Crystal	Symmetry	System	Method	Remark	E_form [eV atom⁻¹]
ordered GeS0.5Se0.5	P2_1/c	atomically thin sheet, 1 layer	hybrid DFT (HSE06)	doubtful: it includes the strain energy of another functional's geometry	-0.16